[PET-MAD-S 1.6 (machine-learned potential)] Mg14 Sb1 Sn1 (space group Amm2), +2.4% equibiaxial strain in (001): energy relative to the unstrained structure = 5.422 meV atom⁻¹, avg. in-plane stress (+ = tension) = 1.534 GPa
[SevenNet-l3i5 (machine-learned potential)] TiNb2TaO8 (space group Pm), -0.8% biaxial strain in the (010) plane: energy relative to the unstrained structure = 1.398 meV atom⁻¹, avg. in-plane stress (+ = tension) = -2.329 GPa